Calculated properties

r2SCAN predicts that rhombohedral BaPd₆Ga₁₂ (space group R-3m) has a N_5d(E_F) of Ba in states/(eV·Ba atom) of 0.23, a N_4d(E_F) of Pd in states/(eV·Pd atom) of 0.14, a N_4s(E_F) of Ga in states/(eV·Ga atom) of 0.075 and a N_4p(E_F) of Ga in states/(eV·Ga atom) of 0.23. r2SCAN predicts that Ca3IrIn (space group Fmmm) has a D(E_F) of 0.56 per eV per atom. r2SCAN gives tetragonal CoRuAl₂ (space group P4/mmm) an ε_2 at 0.5 eV excluding the intraband (Drude) term of 57, an ε_2 at 0.75 eV excluding the intraband (Drude) term of 39, an ε_2 at 1 eV excluding the intraband (Drude) term of 26, an ε_2 at 1.25 eV excluding the intraband (Drude) term of 17, an ε_2 at 1.5 eV excluding the intraband (Drude) term of 12 and an ε_2 at 2 eV excluding the intraband (Drude) term of 16. r2SCAN predicts that monoclinic YCuSnSe₃ (space group P2₁/m) has a V_zz(Y) of -1.57 ×10²¹ V/m², an electric field gradient asymmetry η at the yttrium nucleus of 0.88, a V_zz(Cu) of 1.83 ×10²¹ V/m², an electric field gradient asymmetry η at the copper nucleus of 0.33, an abs(C_Q) for Cu of 9.74 MHz and a highest Cu NQR frequency of 4.96 MHz. r2SCAN gives Mn2Al (space group I4/mmm) a real dielectric function ε_1(633 nm) of 2.4 and an imaginary part of the dielectric constant at a wavelength of 633 nm of 18. r2SCAN predicts that trigonal Ag₄GaAl₂ (space group P3m1) has a bare intraband plasma frequency ħω_p of 6.54 eV, a smallest principal value of unscreened ħω_p of 5.84 eV, a lowest bulk plasmon energy of 10.43 eV, a plasmonic quality factor −ε_1/ε_2 at 633 nm of 0.72, a solar-weighted absorptance of an optically thick sample of 23 % and a T_vis of a 10 nm film of 16 %. r2SCAN gives K6BiF12 (space group R-3) an average volume per atom of 21.0 Å³/atom. r2SCAN+rVV10 gives tetragonal CsAt₂F (space group P4/mmm) a density of states effective mass for electrons of 0.50 m0, a CB effective density of states at room temperature of 8.8e+18 per cm³, an energy of the next conduction band above the lowest one of 2.98 eV, an effective mass (holes) of 1.0 m0, a m*_DOS,h of 2.6 m0 and a valence-band effective DOS at room temperature of 1.1e+20 per cm³. r2SCAN predicts that hexagonal Sr₃Rh₄Al₁₂ (space group P6₃/mmc) has a bare intraband plasma frequency ħω_p of 2.10 eV, a smallest principal value of unscreened ħω_p of 1.46 eV, a lowest bulk plasmon energy of 15.06 eV, a solar-weighted absorptance of an optically thick sample of 48 %, a T_vis of a 10 nm film of 24 % and a hyperbolic bandwidth of 0.00 eV. r2SCAN+U shifted to the HSE06 gap predicts that trigonal Cs₃SrMn₂F₉ (space group P-3m1) has a photon energy hν at the 1 per micron onset of direct absorption of 6.83 eV, a calculated offset of the absorption onset above the band gap of 0.98 eV, a photon energy hν at the 10 per micron onset of direct absorption of 7.73 eV, a direct absorption coefficient at 589 nm of 0.00 per μm and a limiting efficiency of a 0.5-micrometre-thick solar cell based on the direct absorption spectrum of 0.0 %. r2SCAN predicts that tetragonal Co₄PdAl₅ (space group P4/mmm) has an E_f of -0.60 eV/atom. r2SCAN predicts that monoclinic La₆Au₂CN (space group P2₁/c) has a worst-axis ρ_0λ of 27.1 ×10⁻¹⁶ Ω m². r2SCAN+U+rVV10 gives monoclinic Fe₂IrBr₈ (space group Cm) a b-axis electron effective mass of 29 m0. r2SCAN+U gives AmGe2VO7 (space group C2) a site-resolved magnetic moment (Am) of 5.41 Bohr magnetons and a site-resolved magnetic moment (V) of 1.53 Bohr magnetons. r2SCAN+rVV10 gives tetragonal Ba₂MgCu₃Sb₄ (space group P-4m2) an elastic constant C11 of 98.8 GPa, an elastic constant C12 of 49.8 GPa, an elastic constant C13 of 38.5 GPa, an elastic constant C33 of 96.0 GPa, an elastic constant C44 of 44.1 GPa and an elastic constant C66 of 31.5 GPa. r2SCAN+U predicts that rhombohedral FeCrF₆ (space group R-3) has a fully spin-polarised energy range at the top of the valence band of 1.53 eV and a fully spin-polarised energy range at the bottom of the conduction band of 2.51 eV.